CsAc(SeO₄)₂ (P3̄, No. 147) by r2SCAN -> energy separation between the two highest valence bands 0.00 eV
TlInGa₂I₄ (P2/m, No. 10) by r2SCAN+rVV10 -> energy separation between the two highest valence bands 0.38 eV
RbAlP2S7 (C2) by r2SCAN+rVV10 -> energy separation between the two highest valence bands 0.12 eV
BaZrWO6 (P-31c) by r2SCAN -> energy separation between the two highest valence bands 0.18 eV
K₃PmHo₂S₆ (C2/m, No. 12) by r2SCAN+rVV10 -> energy separation between the two highest valence bands 0.00 eV
Bi₂TeSCl₂ (P3m1, No. 156) by r2SCAN+rVV10 -> energy separation between the two highest valence bands 0.00 eV
RbTlB₂Br₈ (R3̄, No. 148) by r2SCAN+rVV10 -> energy separation between the two highest valence bands 0.00 eV
lithium peroxide (Li₂O₂) (R3m, No. 160) by r2SCAN -> energy separation between the two highest valence bands 0.00 eV
In₂SnS₄ (Pnma, No. 62) by r2SCAN -> energy separation between the two highest valence bands 0.04 eV
Na₃Cu₃As₂ (R3̄m, No. 166) by r2SCAN -> energy separation between the two highest valence bands 0.00 eV
Pt3V2S8 (Pbam) by r2SCAN -> energy separation between the two highest valence bands 0.00 eV
C₂₀H₁₂Cl₂N₂Pd (P1̄, No. 2) by r2SCAN+rVV10 -> energy separation between the two highest valence bands 0.00 eV
InThNS₂ (P4/nmm, No. 129) by r2SCAN -> energy separation between the two highest valence bands 0.82 eV
MgIn2S4 (I-42m) by r2SCAN+rVV10 -> energy separation between the two highest valence bands 0.00 eV
ZrIrCuSn (F4̄3m, No. 216) by r2SCAN -> energy separation between the two highest valence bands 0.00 eV
Ag₂SnGeBr₆ (R3, No. 146) by r2SCAN+rVV10 -> energy separation between the two highest valence bands 0.14 eV
La2HAsO (I-4m2) by r2SCAN -> energy separation between the two highest valence bands 0.00 eV
GaZrF5 (P21/c) by r2SCAN -> energy separation between the two highest valence bands 0.00 eV
SbO(PO₄) (P2₁2₁2₁, No. 19) by r2SCAN -> energy separation between the two highest valence bands 0.00 eV
C₆H₈N₂O₂ (P2₁/c, No. 14) by r2SCAN+rVV10 -> energy separation between the two highest valence bands 0.00 eV
Er₅C₂Br₉ (P2₁/c, No. 14) by r2SCAN+rVV10 -> energy separation between the two highest valence bands 0.00 eV
SrPb₂Br₆·5H₂O (C2/c, No. 15) by r2SCAN -> energy separation between the two highest valence bands 0.00 eV
Ba₃Si₂As₄ (C2/c, No. 15) by r2SCAN+rVV10 -> energy separation between the two highest valence bands 0.06 eV
NbTeO₅ (P1, No. 1) by r2SCAN -> energy separation between the two highest valence bands 0.43 eV